interstitial H near the interface of Hf0.5Zr0.5O2/SiO2 on Si(001), 2.1 Å into the amorphous SiO2 from interface 2, the first interface of SiO2 with Hf0.5Zr0.5O2, bonded to 1 O at charge +1, bonded to 1 Hf at charge -1 / r2SCAN (remark: one site in one model; one charge is only metastable; not converged with the cell's size; the same calculation in HSE06 missed its lab check) / transition level above valence band of Si (+1/-1): -0.01 eV
N_Si–H complex near the Si(001)/Si3N4 interface, 2.1 angstroms inside the silicon from interface 1 / r2SCAN (remark: one site in one model; one charge is only metastable; includes a wider rearrangement of the stack; its depth differs with its charge; the same calculation in HSE06 missed its lab check) / transition level above valence band of Si (0/-1): 1.23 eV / transition level above valence band of Si (-1/-2): 1.55 eV
interstitial O near the interface of HfO2/SiO2 on Si(001), 0.1 Å into the amorphous SiO2 from interface 2, the first interface of SiO2 with HfO2, bonded to 1 Hf + 1 O + 1 Si at charge 0, bonded to 1 Hf + 1 Si at charge -2 / r2SCAN (remark: one site in one model; one charge is only metastable; the defect moves or rebonds away from this site; its depth differs with its charge; the same calculation in HSE06 missed its lab check) / transition level above valence band of Si (0/-2): -1.76 eV / transition level above valence band of Si (-1/-2): -2.63 eV
Si vacancy plus 3 H atoms near the interface of Si4O5N2 on an Si(001) substrate, 1.0 angstroms inside the silicon from interface 1 / HISS (remark: one site in one model; one charge is only metastable; includes a wider rearrangement of the stack; its depth differs with its charge; the same calculation in HSE06 missed its lab check) / transition level above valence band of Si (+3/+2): -1.19 eV
interstitial Ti defect in the near-interface region of model 2 of the SiO2/Si(001) stack, 1.0 Å into the Si from interface 1, bonded to 3 O + 1 Si at charge +2, bonded to 3 O + 1 Si at charge -1 / HSE06 (remark: one site in one model; a metastable level) / transition level above valence band of Si (+1/0): 0.94 eV / transition level below conduction band of Si (+1/0): 0.19 eV / transition level above valence band of amorphous SiO2 (+1/0): 4.70 eV / transition level below conduction band of amorphous SiO2 (+1/0): 2.77 eV / transition level above valence band of Si (0/-1): 0.74 eV / transition level below conduction band of Si (0/-1): 0.39 eV